hybrid DFT (HSE06) predicts that P on Si's site near the interface of SiO2 on Si(001) (model 3) (0.3 Å on the silicon side of interface no. 1) (remark: one site in one model; one charge is only metastable; this method missed its lab check) has a transition level above valence band of Si (0/-1) of 1.18 eV.